When TiSn3Se8 (space group #10) (+1.5% (100) biaxial strain) is calculated with vdW-DF2 (remark: doubtful: it relaxed to a cell whose proportions differ from the given one's by over 8%), the mean density of states in a window of roughly ±0.4 eV centred on E_F is 0.660 states/eV per atom, the total energy per atom referenced to zero strain is 2.459 meV per atom and the mean in-plane stress σ_∥ (positive = tensile) is 0.894 GPa. We ran DFT-PBEsol on PdTeSe (space group #14) (+0.8% uniaxial strain parallel to [001]) (remark: doubtful: this method may have relaxed the cell to another structure than the given one) and found that its mean density of states in a window of roughly ±0.4 eV centred on E_F is 0.573 states/eV per atom, its total energy per atom referenced to zero strain is 0.417 meV per atom and its tension-positive uniaxial stress is 0.716 GPa. When Ti2TaNb2N5 (space group #12) is calculated with SevenNet-l3i5 (machine-learned potential), the modulus of rigidity (Hill average) is 97.29 GPa and the isotropic Young's modulus in the Voigt–Reuss–Hill (VRH) scheme is 263.4 GPa. We ran DFT-PBE on MnZnTe2 (space group #164) (remark: not the ground state) and found that its heat of formation is -0.11 eV per atom. When Na2BaMgPNO8 (space group #143) (+3.6% uniaxial strain parallel to [11-20]) is calculated with GLLB-SC, the CBM effective mass is 0.85 m_e. We ran DFT-PBE on L10 TiGa (+2.4% (001) biaxial strain) and found that its mean atomic volume is 16.2 A^3/atom. When Hf4ZnSi (space group I422) (+2% uniaxial strain along [110]) is calculated with DFT-PBE, the mean density of states in a window of roughly ±0.2 eV centred on E_F is 1.024 states/eV per atom, the total energy per atom referenced to zero strain is 3.470 meV per atom and the tension-positive uniaxial stress is 2.928 GPa. When Gd4FeGa6Ge6 (space group Im-3m) is calculated with PBE+U, the mean atomic volume is 19.2 A^3/atom.